DFT results

## Sn2SiGeO8 (I-4m2)
r²SCAN+D3(BJ)-ATM results
calculated smallest direct gap: 2.585 eV

## Na3H2F (I4/mmm)
vdW-DF results
calculated smallest direct gap: 4.983 eV

## Zn6S5Se (C222)
DFT-r2SCAN results
calculated smallest direct gap: 2.517 eV

## SnAs2Te4 (R-3m)
DFT-HSE06 results
calculated smallest direct gap: 0.436 eV

## LaAlTe2 (Pm), -2.4% uniaxial strain along [001]
DFT-HSE06 results
calculated smallest direct gap: 0.856 eV
energy relative to the unstrained cell: 5.241 meV/atom
uniaxial stress, positive in tension: -2.466 GPa

## CdInGaSe2Te2 (C2), at 4 GPa
HISS results
calculated smallest direct gap: 2.232 eV

## Pb5Ge2S5Se2 (R3m), on the lattice of Pb5Sn2S5Se2
LC-ωPBE+SOC results
calculated smallest direct gap: 4.515 eV

## CdS (cadmium sulfide) (P42/mnm), -3.6% uniaxial strain along [110], other dimensions held
DD-r²SCANH+SOC results
calculated smallest direct gap: 2.872 eV
experiment: unstrained CdS (hexagonal, P63mc): band gap 2.42 eV